[r2SCAN+rVV10] 4-atom silver nucleus on clean TiN(111) (Ti-terminated), unreacted adsorbed state (remark: this method missed its lab check; a larger cell may hold a lower, longer shape; the program warned about an electronic state; the slab's magnetism may be an artefact): energy of the heaped or upright form less the flat-lying form = 1.25 eV
[r2SCAN+rVV10] 4-atom Mo cluster on α-cristobalite SiO2(101) at 4.9 F nm⁻², unreacted adsorbed state (remark: this method missed its lab check; rests on an intact structure that is metastable against reacting with the surface; the flat form isn't level): energy of the heaped or upright form less the flat-lying form = -0.49 eV
[GGA-PBEsol] a 5-atom Ru cluster on a free monolayer of MoS2, with one top S in 16 missing, unreacted with the surface (remark: the same calculation in r2SCAN+rVV10 missed its lab check): energy of the heaped or upright form less the flat-lying form = -1.14 eV
[r2SCAN+rVV10] 4-atom Ag cluster on hydroxylated α-Al2O3(0001), with 15.3 bridging OH per nm², unreacted adsorbed state (remark: this method missed its lab check; the flat form isn't level): energy of the heaped or upright form less the flat-lying form = -0.10 eV